Computed values

Formula, Theory, Remark, Relative stability of substitutional Be (energy above the lowest-energy Be state there) [eV], "Interstitial or interstitialcy Be defect energy, with the most stable Be state there as zero [eV]"
Be diffusion within the Σ5 symmetric tilt grain boundary with (210) boundary plane and [001] tilt axis in fcc Rh, PBEsol, the same calculation in r2SCAN missed its lab check, 0.65, 0.00